{"formula": "Zn(C2H5)2* to Zn(C2H5)* + C2H5* conversion on an acac-precovered Mo(110) surface (2.3 acac per nm²)", "case": "1.75 nm² cell, acac: acetylacetonate", "xc": "harmonic transition-state theory on r2SCAN+rVV10//rev-vdW-DF2", "remark": "the same calculation in rev-vdW-DF2 missed its lab check on clean surfaces' barriers; it may split as it lands; the layer has a lower arrangement that the search missed; may be too fast, as any rise to the separated fragments isn't counted", "log10(k_1/s⁻¹), forward step, T = 200 °C": 9.8, "log10(k_1/s⁻¹), forward step, T = 300 °C": 10.5, "log10(k_1/s⁻¹), forward step, T = 400 °C": 10.9}
{"formula": "the reaction SiH2OC(CH3)(CHC(CH3)(O))* → acac* + SiH2* on Rh(100)", "case": "acac: acetylacetonate", "xc": "harmonic transition-state theory on optB88-vdW//rev-vdW-DF2", "remark": "the same calculation in rev-vdW-DF2 missed its lab check on barriers; the saddle is mainly another motion than the bond's breaking; a reactant or product has no intact minimum; further bonds break past the saddle", "log10(k_1/s⁻¹), forward step, T = 200 °C": 11.8, "log10(k_1/s⁻¹), forward step, T = 300 °C": 12.0, "log10(k_1/s⁻¹), forward step, T = 400 °C": 12.1}
{"formula": "elementary step Si2H6* → 2 SiH3* over Ir(111) in the presence of 3.1 coadsorbed acac ligands per nm²", "case": "1.61 nm² cell, acac: acetylacetonate", "xc": "harmonic transition-state theory on r2SCAN+rVV10//rev-vdW-DF2", "remark": "the same calculation in rev-vdW-DF2 missed its lab check on clean surfaces' barriers; it may split as it lands; the layer has a lower arrangement that the search missed; the layer rearranges into a higher form than its reference, and a lower one may exist; the search may have missed a lower arrangement of the layer; the path may rise further; only an estimate, as no saddle converged", "log10(k_1/s⁻¹), forward step, T = 200 °C": 6.4, "log10(k_1/s⁻¹), forward step, T = 300 °C": 7.2, "log10(k_1/s⁻¹), forward step, T = 400 °C": 7.7}
{"formula": "hydrogen transfer to the surface (RuH2(PF3)4* → RuH(PF3)4* + H*) on Al-terminated RuAl(100) with an initial Al adatom density of 14.9 nm⁻²", "case": "surface cell area 1.61 nm²", "xc": "harmonic transition-state theory on RPBE//rev-vdW-DF2", "remark": "the layer is metastable; may be too fast, as any rise to the separated fragments isn't counted; the reactant is unbound in this method, so this means little", "log10(k_1/s⁻¹), forward step, T = 200 °C": 11.6, "log10(k_1/s⁻¹), forward step, T = 300 °C": 11.9, "log10(k_1/s⁻¹), forward step, T = 400 °C": 12.1}
{"formula": "the reaction SiBrCl* → SiCl* + Br* on Si-terminated Mo5Si3(110)", "xc": "harmonic transition-state theory on RPBE//rev-vdW-DF2", "log10(k_1/s⁻¹), forward step, T = 200 °C": 5.8, "log10(k_1/s⁻¹), forward step, T = 300 °C": 7.0, "log10(k_1/s⁻¹), forward step, T = 400 °C": 7.9, "log₁₀(k_−1/s⁻¹), reverse step, per site with θ = 1 for each reacting adsorbate, T = 300 °C": 3.9}
{"formula": "dissociation of adsorbed CH3OH into CH2OH* and H* on Al-terminated NiAl(100)", "xc": "harmonic transition-state theory on r2SCAN+rVV10//rev-vdW-DF2", "remark": "the same calculation in rev-vdW-DF2 missed its lab check on barriers", "log10(k_1/s⁻¹), forward step, T = 200 °C": 0.6, "log10(k_1/s⁻¹), forward step, T = 300 °C": 2.5, "log10(k_1/s⁻¹), forward step, T = 400 °C": 3.9, "log₁₀(k_−1/s⁻¹), reverse step, per site with θ = 1 for each reacting adsorbate, T = 300 °C": -4.1, "log10 γ at 300 °C, γ = reaction probability per gas-surface collision": -4.0}
{"formula": "the reaction Al(CH3)3I* + Cu* → Al(CH3)2I* + Cu(CH3)* on Al/Cu-terminated θ-CuAl2(101)", "xc": "harmonic transition-state theory on RPBE//rev-vdW-DF2", "remark": "the saddle is only one stage's, and another may be higher; DFT didn't follow the whole path", "lg(k_f/s⁻¹) at 200 °C, site-normalised, unit coverages": 5.9, "lg(k_f/s⁻¹) at 300 °C, site-normalised, unit coverages": 7.0, "lg(k_f/s⁻¹) at 400 °C, site-normalised, unit coverages": 7.8}
{"formula": "CH3CH2OH + F → CH3CH2O + HF reaction with all species adsorbed on Pt(111)", "xc": "harmonic transition-state theory on rev-vdW-DF2", "remark": "this method missed its lab check on barriers; a lower minimum lies just before the saddle", "lg(k_f/s⁻¹) at 200 °C, site-normalised, unit coverages": 13.0, "lg(k_f/s⁻¹) at 300 °C, site-normalised, unit coverages": 13.1, "lg(k_f/s⁻¹) at 400 °C, site-normalised, unit coverages": 13.1}
{"formula": "loss of chlorine from Al(N(CH3)2)3Cl* to form Al(N(CH3)2)3* and Cl* on aluminum-terminated Ni2Al3(10-11)", "xc": "harmonic transition-state theory on rev-vdW-DF2", "remark": "this method missed its lab check on barriers", "log10(k_1/s⁻¹), forward step, T = 200 °C": 5.4, "log10(k_1/s⁻¹), forward step, T = 300 °C": 6.9, "log10(k_1/s⁻¹), forward step, T = 400 °C": 8.0, "log₁₀(k_−1/s⁻¹), reverse step, per site with θ = 1 for each reacting adsorbate, T = 300 °C": 0.9}
{"formula": "dissociation RuO4* → RuO3* + O* on the mixed Ru/Si-terminated RuSi(110) surface (CsCl structure) precovered with 7.2 CH3 per nm²", "case": "surface cell area 0.97 nm²", "xc": "harmonic transition-state theory on rev-vdW-DF2", "remark": "this method missed its lab check on clean surfaces' barriers; the surface itself rearranges; an adsorbed state may be short-lived; no saddle, and the path may rise further; may be too fast, as any rise to the separated fragments isn't counted", "log10(k_1/s⁻¹), forward step, T = 200 °C": 9.0, "log10(k_1/s⁻¹), forward step, T = 300 °C": 9.6, "log10(k_1/s⁻¹), forward step, T = 400 °C": 10.0}
{"formula": "*Ru(CO)5 → *Ru(CO)4 + *CO on Ru(0001) (CO precoverage 3.8 nm⁻²)", "case": "surface cell area 1.59 nm²", "xc": "harmonic transition-state theory on r2SCAN+rVV10//rev-vdW-DF2", "remark": "the same calculation in rev-vdW-DF2 missed its lab check on clean surfaces' barriers; a ligand is bound by another atom than usual; it may split as it lands; the saddle is mainly another motion than the bond's breaking; may be too fast, as any rise to the separated fragments isn't counted", "log10(k_1/s⁻¹), forward step, T = 200 °C": 11.8, "log10(k_1/s⁻¹), forward step, T = 300 °C": 12.0, "log10(k_1/s⁻¹), forward step, T = 400 °C": 12.2}
{"formula": "reaction MoBr2* + H* → MoBr* + HBr* on Mo/Si-terminated tetragonal MoSi2(110)", "xc": "harmonic transition-state theory on rev-vdW-DF2", "remark": "this method missed its lab check on barriers; no saddle, and the path may rise further", "lg(k_f/s⁻¹) at 200 °C, site-normalised, unit coverages": -7.7, "lg(k_f/s⁻¹) at 300 °C, site-normalised, unit coverages": -4.0, "lg(k_f/s⁻¹) at 400 °C, site-normalised, unit coverages": -1.4, "log₁₀(k_−1/s⁻¹), reverse step, per site with θ = 1 for each reacting adsorbate, T = 300 °C": 11.9}
{"formula": "COOH* → CO2* + H* on the Si/Ti-terminated C54-TiSi2(131) surface (lattice parameters a < b < c)", "xc": "harmonic transition-state theory on optB88-vdW//rev-vdW-DF2", "remark": "the same calculation in rev-vdW-DF2 missed its lab check on barriers", "log10(k_1/s⁻¹), forward step, T = 200 °C": 9.8, "log10(k_1/s⁻¹), forward step, T = 300 °C": 10.3, "log10(k_1/s⁻¹), forward step, T = 400 °C": 10.7, "log₁₀(k_−1/s⁻¹), reverse step, per site with θ = 1 for each reacting adsorbate, T = 300 °C": 4.0}
{"formula": "elementary step SiH3CH3* → CH3* + SiH3* on NiSi(111) (Ni/Si termination) precovered with 1.3 N,N'-diisopropylacetamidinate per nm²", "case": "1.54 nm² cell, iPr-amd: N,N'-diisopropylacetamidinate", "xc": "harmonic transition-state theory on optB88-vdW//rev-vdW-DF2", "remark": "the same calculation in rev-vdW-DF2 missed its lab check on clean surfaces' barriers; an adsorbed state may be short-lived; only an estimate, as no saddle converged", "log10(k_1/s⁻¹), forward step, T = 200 °C": -4.2, "log10(k_1/s⁻¹), forward step, T = 300 °C": -1.6, "log10(k_1/s⁻¹), forward step, T = 400 °C": 0.2}
{"formula": "*SiF2I2 → *SiF2I + *I on the Si/Ti-terminated Ti5Si3(0001) facet", "xc": "harmonic transition-state theory on r2SCAN+rVV10//rev-vdW-DF2", "remark": "the same calculation in rev-vdW-DF2 missed its lab check on barriers; run without spin, with rev-vdW-DF2's change with spin added; the program warned about an electronic state; an adsorbate has partly split; it probably has a faster way to split", "log10(k_1/s⁻¹), forward step, T = 200 °C": 11.0, "log10(k_1/s⁻¹), forward step, T = 300 °C": 11.3, "log10(k_1/s⁻¹), forward step, T = 400 °C": 11.5}
{"formula": "reaction Zr(cyclo[CCHCHCHCH])(CH3)2(Cp)* → Zr(CH3)2(Cp)* + cyclo[CCHCHCHCH]* on Al-terminated D023-ZrAl3(110)", "xc": "harmonic transition-state theory on optB88-vdW//rev-vdW-DF2", "remark": "the same calculation in rev-vdW-DF2 missed its lab check on barriers; no saddle was found on the path", "log10(k_1/s⁻¹), forward step, T = 200 °C": 10.0, "log10(k_1/s⁻¹), forward step, T = 300 °C": 10.6, "log10(k_1/s⁻¹), forward step, T = 400 °C": 11.0, "log₁₀(k_−1/s⁻¹), reverse step, per site with θ = 1 for each reacting adsorbate, T = 300 °C": 10.5}
{"formula": "decomposition of adsorbed Al(Me-amd)I2 into adsorbed Al(Me-amd)I and one iodine adatom on the Al/Ir-terminated (110) surface of IrAl", "case": "Me-amd: N,N'-dimethylacetamidinate", "xc": "harmonic transition-state theory on r2SCAN+rVV10//rev-vdW-DF2", "remark": "the same calculation in rev-vdW-DF2 missed its lab check on barriers; an adsorbate has partly split; the barrier may be too low, as DFT didn't follow the whole path", "log10(k_1/s⁻¹), forward step, T = 200 °C": 11.9, "log10(k_1/s⁻¹), forward step, T = 300 °C": 12.1, "log10(k_1/s⁻¹), forward step, T = 400 °C": 12.2}